Simulation summary

compound; space group; system; method; result
La3IrNi2Sn3; P-62m; (10-10) facet, 6.4 Å slab; r2SCAN meta-GGA; density of states within about 0.2 eV of the Fermi level 0.646 states/eV per atom
Zr2WGe2; P4/mbm; (100) surface, 6.8 Å film; DFT (PBEsol); density of states within about 0.2 eV of the Fermi level 0.930 states/eV per atom
K2ZrF6; C2/c; (110) surface, 11.3 Å film; HSE06 hybrid DFT; calculated band gap 8.03 eV
V4AlSe8; F-43m; (001) facet, 15.1 Å slab; r2SCAN meta-GGA; largest spin moment on one atom 1.868 μB
ScPtGe; Pnma; -; HSE03; density of states within about 0.4 eV of the Fermi level 0.314 states/eV per atom
Cs2K2HgAs2; R-3m; neutral Hg antisite on the As site (Hg_As), 28-atom supercell; r2SCAN meta-GGA; "mean outward shift of the defect site's first shell of neighbours 0.079 Å; largest shift of a host atom 0.363 Å"
Ta8Ni; I4/mmm; (110) facet, 6.7 Å slab; HSE06 hybrid DFT; density of states within about 0.2 eV of the Fermi level 0.985 states/eV per atom
NiVO4; C2/c; (110) facet, 9.0 Å slab; r2SCAN meta-GGA; largest spin moment on one atom 1.681 μB